First-principles data

α-quartz silicon(IV) oxide (P3<sub>2</sub>21, #154), boron at the silicon position next to a sodium interstitial defect (B<sub>Si</sub>–Na<sub>i</sub>), most stable geometry for each charge state | HSE06 (remark: the supercell may bias an open shell's anisotropy; not checked against measurements) | variation in defect formation energy with Fermi level at the top of the valence band, charge state +1, isotropic volume change of -1.5% 20 meV | variation in defect formation energy with Fermi level at the top of the valence band, charge state +1, isotropic volume change of +1.5% -12 meV | ΔE<sub>form</sub> (-2% biaxial strain, (001) plane, q = +1, E<sub>F</sub> at VBM) 106 meV | ΔE<sub>form</sub> (+2% biaxial strain, (001) plane, q = +1, E<sub>F</sub> at VBM) -63 meV | change in defect formation energy at -1% strain under uniaxial stress along [100] for charge state +1, most favorable orientation, Fermi level at the VBM -28 meV | change in defect formation energy at +1% strain under uniaxial stress along [100] for charge state +1, most favorable orientation, Fermi level at the VBM -67 meV